{"formula": "orthorhombic cesium permanganate (001) surface", "case": "slab thickness = 11.9 Å", "xc": "HSE06", "calculated minimum direct band gap [eV]": 3.642}
{"formula": "SrAg2Te2", "sg": "P-3m1", "case": "(11-20) surface, 13.9 Å film", "xc": "vdW-DF-C09", "calculated minimum direct band gap [eV]": 1.209}
{"formula": "ordered Sc₀.₂₅In₀.₅Al₀.₂₅N (100) surface", "sg": "I4̄", "case": "slab thickness = 4.8 Å", "xc": "HSE06", "calculated minimum direct band gap [eV]": 1.643}
{"formula": "Al₂B₂N₃As (010) surface", "sg": "Cm", "case": "slab thickness = 4.0 Å", "xc": "r2SCAN", "remark": "doubtful: a label or description may not fit the structure that was computed", "calculated minimum direct band gap [eV]": 1.134}
{"formula": "cesium tetrafluoroantimonate(III)", "sg": "C2", "case": "(100) slab, slab thickness = 15.1 Å", "xc": "HSE06", "calculated minimum direct band gap [eV]": 5.734}
{"formula": "NiSiSe", "case": "(100)-oriented film, ~8 Å thick", "xc": "HISS+SOC", "calculated minimum direct band gap [eV]": 0.443}
{"formula": "lead dioxide (100) surface", "sg": "Pnma", "case": "slab thickness = 4.1 Å", "xc": "HSEsol+SOC", "calculated minimum direct band gap [eV]": 1.236}
{"formula": "CdClI", "sg": "P2₁/m", "case": "ultrathin sheet, number of layers: 3", "xc": "r2SCAN+D3(BJ)", "calculated minimum direct band gap [eV]": 3.168}